{"formula": "W3AlMo2N6", "sg": "Cm", "case": "neutral N vacancy (next to 1 Al, 1 Mo and 4 W), 36-atom cell, from the pure elements", "xc": "DFT (r2SCAN)", "remark": "doubtful: it includes the strain energy of another functional's geometry", "E_form [eV]": 2.33}
{"formula": "CCl4OSc4", "case": "neutral C-on-Cl antisite (site 1 of 2) in a sheet, 20-atom cell, from the pure elements", "xc": "DFT-PBEsol", "E_form [eV]": 5.45}
{"formula": "Ag5O6I", "sg": "R-3c", "case": "neutral O interstitial, 24-atom cell, from the pure elements", "xc": "DFT-PBEsol", "E_form [eV]": 1.30}
{"formula": "Al5P3As2", "sg": "Cm", "case": "neutral As vacancy (site 2 of 2), 30-atom cell, from the pure elements", "xc": "DFT-PBEsol", "E_form [eV]": 3.59}
{"formula": "Al2NP", "sg": "No. 166", "case": "neutral O in an interstitial position, 28-atom cell, from the pure elements", "xc": "DFT (r2SCAN)", "remark": "doubtful", "E_form [eV]": -3.44}
{"formula": "Pd", "sg": "Fm-3m", "case": "neutral Pd interstitial, 27-atom cell, from the pure elements", "xc": "SevenNet-l3i5 (machine-learned potential)", "E_form [eV]": 4.58}
{"formula": "ordered In0.2Al0.8N", "sg": "No. 166", "case": "neutral interstitial N, 40-atom cell, from the pure elements", "xc": "PET-OMat-S (machine-learned potential)", "E_form [eV]": 3.80}
{"formula": "ordered Sb2S1.5Te1.5", "sg": "No. 2", "case": "neutral missing Sb atom (6-fold site), 30-atom cell, from the pure elements", "xc": "DFT-PBEsol", "E_form [eV]": 0.88}
{"formula": "cobalt", "sg": "No. 225", "case": "neutral single vacancy, 27-atom cell, from the pure elements", "xc": "DFT-PBE", "remark": "doubtful: it includes the strain energy of another functional's geometry", "E_form [eV]": 1.59, "experiment": "Co (fcc, Fm-3m): vacancy formation energy 1.25 eV (polycrystal, 833 to 1333 K, inferred from quenched-in internal friction, attribution to single vacancies uncertain, quenching)"}
{"formula": "HfZrS2Se2", "sg": "Pm", "case": "neutral S-on-Se antisite (next to 2 Hf and 1 Zr), 24-atom cell, from the pure elements", "xc": "PET-OMAD-S+D3(BJ) (machine-learned potential)", "E_form [eV]": -0.59}
{"formula": "Ge6Si", "sg": "C2/m", "case": "neutral Ge vacancy (site 5 of 6), 42-atom cell, Si-rich", "xc": "DFT-PBEsol", "remark": "doubtful: it includes the strain energy of another functional's geometry", "E_form [eV]": 2.63}
{"formula": "Si6Ge5C", "sg": "Cm", "case": "neutral Si vacancy (site 3 of 4), 36-atom cell, from the pure elements", "xc": "PET-OMat-S (machine-learned potential)", "E_form [eV]": 1.82}
{"formula": "ordered Ga1.5Al0.5O3", "sg": "No. 8", "case": "neutral missing O atom (site 4 of 6), 30-atom cell, from the pure elements", "xc": "SevenNet-0 (machine-learned potential)", "E_form [eV]": 5.30}
{"formula": "Al2Au", "sg": "I4/mcm", "case": "neutral Al vacancy, 24-atom cell, Au-rich", "xc": "DFT (r2SCAN)", "remark": "doubtful: it includes the strain energy of another functional's geometry", "E_form [eV]": 0.47}
{"formula": "Ge2Si", "sg": "No. 156", "case": "neutral missing Ge atom (site 7 of 8), 48-atom cell, Ge-rich", "xc": "PET-OMat-S (machine-learned potential)", "E_form [eV]": 2.55}
{"formula": "ordered W0.75Mo0.25SeTe", "sg": "No. 156", "case": "neutral missing Se atom (site 4 of 4), 36-atom cell, from the pure elements", "xc": "optB88-vdW", "remark": "doubtful: it includes the strain energy of another functional's geometry", "E_form [eV]": 3.40}
{"formula": "ordered Si0.75Ge0.25", "sg": "No. 44", "case": "neutral interstitial Si, 32-atom cell, Si-rich", "xc": "AM05", "remark": "doubtful: it includes the strain energy of another functional's geometry", "E_form [eV]": 2.59}
{"formula": "InAl2Sb3", "sg": "P3m1", "case": "neutral In-on-Sb antisite (next to 1 Al and 3 In), 24-atom cell, from the pure elements", "xc": "MACE-MPA-0 (machine-learned potential)", "E_form [eV]": 1.11}
{"formula": "Cs4LiFeBr8 (cesium lithium iron bromide)", "sg": "No. 123", "case": "neutral missing Cs atom, 28-atom cell, from the pure elements", "xc": "DFT-PBEsol", "E_form [eV]": 4.26}
{"formula": "Hg4Te3Se", "sg": "P-43m", "case": "neutral Se-on-Hg antisite, 32-atom cell, from the pure elements", "xc": "MACE-MPA-0 (machine-learned potential)", "E_form [eV]": 1.13}
{"formula": "AlBAs2", "sg": "I212121", "case": "neutral As vacancy (site 3 of 3), 32-atom cell, from the pure elements", "xc": "DFT (r2SCAN)", "E_form [eV]": 3.10}
{"formula": "ordered Si2.25Ge0.75N4", "sg": "No. 1", "case": "neutral missing Si atom (site 7 of 9), 28-atom cell, from the pure elements", "xc": "DFT (LDA)", "remark": "doubtful: it includes the strain energy of another functional's geometry", "E_form [eV]": 12.38}
{"formula": "CsOs2O6 (cesium osmium oxide)", "sg": "No. 227", "case": "neutral interstitial Cs, 36-atom cell, from the pure elements", "xc": "DFT-PBEsol", "E_form [eV]": 0.07}
{"formula": "Ba2Ge2O7Zn", "sg": "No. 113", "case": "neutral interstitial Ge, 24-atom cell, from the pure elements", "xc": "SevenNet-0+D3(BJ) (machine-learned potential)", "E_form [eV]": 2.89}
{"formula": "WMoSe3Te", "sg": "P3m1", "case": "neutral Se vacancy (site 1 of 3), 24-atom cell, from the pure elements", "xc": "vdW-DF2", "remark": "doubtful: it includes the strain energy of another functional's geometry", "E_form [eV]": 2.19}
{"formula": "alpha-germanium nitride", "case": "neutral missing Ge atom (site 1 of 2), 28-atom cell, N-rich", "xc": "DFT-PBEsol", "E_form [eV]": 9.21}
{"formula": "In4PAs2Sb", "sg": "Pmm2", "case": "neutral In vacancy (next to 2 As and 2 P), 32-atom cell, from the pure elements", "xc": "WC", "remark": "doubtful: it includes the strain energy of another functional's geometry", "E_form [eV]": 3.35}
{"formula": "ScIn3Al2N6 (scandium indium aluminum nitride)", "sg": "No. 8", "case": "neutral interstitial N, 36-atom cell, from the pure elements", "xc": "DFT-PBE", "remark": "doubtful: it includes the strain energy of another functional's geometry", "E_form [eV]": 2.97}
{"formula": "ScBiO2S", "sg": "P-6m2", "case": "neutral Sc-on-Bi antisite, 30-atom cell, from the pure elements", "xc": "DFT (r2SCAN)", "E_form [eV]": -5.99}
{"formula": "C2SiW", "sg": "No. 156", "case": "neutral C-on-Si antisite (site 1 of 2), 32-atom cell, from the pure elements", "xc": "DFT (LDA)", "remark": "doubtful: it includes the strain energy of another functional's geometry", "E_form [eV]": 3.81}
{"formula": "potassium pentafluoroaluminate", "sg": "No. 123", "case": "neutral missing K atom, 32-atom cell, from the pure elements", "xc": "SevenNet-0+D3(BJ) (machine-learned potential)", "E_form [eV]": 5.20}
{"formula": "Pt2Si3 (platinum silicide)", "sg": "No. 194", "case": "neutral missing Pt atom, 40-atom cell, Pt-rich", "xc": "MACE-MPA-0 (machine-learned potential)", "E_form [eV]": 2.74}